The reaction Ge2H6(g) → Ge2H5* + H* (dissociative adsorption) at the two atoms of the upper terrace's last dimer (bare Si and bare Si) on otherwise H-covered Si(001)-(2×1) with SB steps (rebonded) (cell cross-section 4.73 nm² parallel to the surface) was studied in RPBE//r²SCAN+rVV10 (remark: not checked against measurements), where its pre-reaction adsorption energy, negative when bound equals 0.09 eV and its reaction energy relative to the separated reactants equals -1.85 eV.
The reaction C2H4(g) → C2H4* (addition to dangling bonds; one C atom bonds to each site) at the two atoms of one dimer (bare Ge and bare Ge) on otherwise Cl-covered Ge(001) with a (2×1) reconstruction (cell cross-section 2.56 nm² parallel to the surface) was studied in HSE06-D3(BJ)//r²SCAN+rVV10 with a ωB97M-V cluster correction (remark: not checked against measurements), where its pre-reaction adsorption energy, negative when bound equals -1.08 eV and its reaction energy relative to the separated reactants equals -1.70 eV.
The reaction O-H* + Sb(NMe2)3 → O-Sb(NMe2)2* + HNMe2 (first ligand exchange) on α-cristobalite SiO2(101) with 4.9 single silanols per nm² (1.63 nm² cell) was studied in HSE06-D3(BJ)//r²SCAN+rVV10 (remark: not checked against measurements), where its pre-reaction adsorption energy, negative when bound equals -1.13 eV, its E(separated products) − E(separated reactants) equals -1.25 eV, its product-complex energy relative to the separated reactants (products adsorbed, not yet desorbed) equals -1.16 eV and its ΔE_des of the gaseous product equals -0.10 eV.
The etch step (*N)2SiF2 + H(g) → (*N)SiF2• + *NH (H• breaking the Si-N back bond, from the N side; once the site has reacted with 1 HF; the site also has a dative bond to *NH2) on β-Si3N4(0001) with 6.0 F and 6.0 NH per nm² (1.50 nm² cell) was studied in r²SCAN+rVV10 (remark: not checked against measurements), where its initial-state adsorption energy E_ad (negative for binding) equals -0.06 eV, its reaction energy from separated reactants to product equals 0.81 eV and its energy change on forming the product from the separated reactants at the most favourable site identified equals -0.05 eV.
The reaction OH* + EtOH → OEt* + H2O (surface group's replacement) on hydroxyl-covered β-Ga2O3(010) surface bearing 5.8 terminal and 5.8 bridging OH groups nm⁻² (cell cross-section 1.37 nm² parallel to the surface) was studied in ωB97M-V//r²SCAN+rVV10 (remark: not checked against measurements), where its pre-reaction adsorption energy, negative when bound equals -1.10 eV, its E(separated products) − E(separated reactants) equals -0.11 eV, its product-complex energy relative to the separated reactants (products adsorbed, not yet desorbed) equals -0.67 eV and its ΔE_des of the gaseous product equals 0.56 eV.
The reaction Te(C2H5)2(g) → TeC2H5* + C2H5* (dissociative adsorption; TeC2H5 goes to the Ga atom and C2H5 to the As atom) at two bonded surface atoms (bare Ga and bare As) on clean GaAs(110) (1.35 nm² cell) was studied in rev-vdW-DF2//r²SCAN+rVV10 (remark: not checked against measurements), where its pre-reaction adsorption energy, negative when bound equals -1.23 eV and its reaction energy relative to the separated reactants equals -1.35 eV.
The etch step H(g) → H (on the site's own Si), with the surface's Si-Ge parted (the first reaction of H• near the Si-Ge back bond of (*Ge)(*GeCl)(*Si)SiCl) on Si0.5Ge0.5(100)(2×1) with one Cl per dimer atom (simulation cell with a 1.22 nm² cross-section parallel to the surface) was studied in HSE06-D3(BJ)//r²SCAN+rVV10 (remark: not checked against measurements; one random arrangement of the alloy), where its binding energy of the reactant on the surface before reaction (negative if bound) equals -0.02 eV and its reaction energy from the separated reactants to the product equals -1.30 eV.
Within rev-vdW-DF2//r²SCAN+rVV10, the reaction OH* + MeOH → OMe* + H2O (surface group's replacement) on hydroxylated m-HfO2(-111) slab carrying 2.3 terminal OH and 2.3 bridging OH groups per square nanometre (calculated in a cell of 1.31 square nanometers) (remark: not checked against measurements) is found to have a reactant E_ad (negative for exothermic adsorption) of -1.32 eV, a net energy change from isolated reactants to isolated products of -0.02 eV, a reaction energy ΔE from non-interacting reactants to adsorbed products, desorption not included of -1.02 eV and an energy required to desorb the gaseous product of 0.99 eV.
Within RPBE//r²SCAN+rVV10, the reaction ZnEt2 → ZnEt* + Et* (dissociative adsorption) on monolayer MoS2, with one top S in 16 missing (cell cross-section 1.40 nm² parallel to the surface) (remark: not checked against measurements) is found to have a pre-reaction adsorption energy, negative when bound of 0.37 eV and a best-site reaction energy, separated reactants to product (best of the sites found) of 2.09 eV.
The reaction AsH3(g) + H* → AsH2* + H2(g) (exchange with a surface group; the two bonds swap partners) at a surface Sn atom next to Ge on H-passivated Ge(001)-(2×1) (cell cross-section 2.56 nm² parallel to the surface) was studied in rev-vdW-DF2//r²SCAN+rVV10 (remark: not checked against measurements), where its pre-reaction adsorption energy, negative when bound equals -0.18 eV, its E(separated products) − E(separated reactants) equals -0.71 eV, its product-complex energy relative to the separated reactants (products adsorbed, not yet desorbed) equals -0.73 eV and its ΔE_des of the gaseous product equals 0.03 eV.